Computed values

Calculations on PuIn<sub>2</sub> [#65] with PBEsol (remark: not the ground state) yield a longest Pu–neighbour distance in the first coordination sphere of 3.332 Å.